optB88-vdW//rev-vdW-DF2 run on reaction Al(CH3)3Cl* + Cu* → Al(CH3)2Cl* + Cu(CH3)* on Al/Cu-terminated η2-CuAl(001) (axes b < c < a) (remark: this method puts whole depositions too far uphill) finished: reaction energy with each species adsorbed separately = -0.68 eV
RPBE//rev-vdW-DF2 run on the reaction CH2CO* → CH2* + CO* on Rh(100) (remark: not checked against measurements) finished: reaction energy with each species adsorbed separately = -0.55 eV